First-principles data

At the vdW-DF level, Nb4CoPt3Ge4 in Pm shows a density of states within about 0.4 eV of the Fermi energy of 0.621 states/eV per atom.
At the r2SCAN meta-GGA level, Nb₁₀Cr in C2/m shows a density of states within about 0.4 eV of the Fermi energy of 1.259 states/eV per atom.
According to r2SCAN meta-GGA, Zr₁₀MnW in P1̄ has a density of states within about 0.4 eV of the Fermi energy of 1.177 states/eV per atom.
At the HSE06 hybrid DFT level, Pt₂NiAgCo₈ in P2/m ([010] axis strained uniaxially by -1%) shows a density of states within about 0.4 eV of the Fermi energy of 0.256 states/eV per atom, a spin polarization near EF of -38.30 % and a maximum spin magnetic moment on a single atom of 2.230 Bohr magnetons.
According to DFT-LDA, MnAs in Pnma (on the lattice of MnP) has a density of states within about 0.4 eV of the Fermi energy of 0.830 states/eV per atom, a spin polarization near EF of -4.45 % and a maximum spin magnetic moment on a single atom of 1.108 Bohr magnetons. In experiments on unstrained MnAs (NiAs type, P63/mmc), the ordered moment is 3.4 μB (for Mn).
According to r2SCAN meta-GGA, Au₃PdSn₃ in R3̄ has a density of states within about 0.4 eV of the Fermi energy of 0.374 states/eV per atom.
According to LDA+SOC, Hf₃Co₆B₃Si₂Ge in Fmm2 (under biaxial strain of -2.25% in the (001) plane, other dimensions fixed) has a density of states within about 0.4 eV of the Fermi energy of 0.495 states/eV per atom, an energy difference ΔE with respect to the unstrained lattice of 21.18 meV per atom and a mean in-plane stress (negative in compression) of -14.24 GPa.
At the optB88-vdW level, La₂NiSb in Pnma shows a density of states within about 0.4 eV of the Fermi energy of 0.811 states/eV per atom.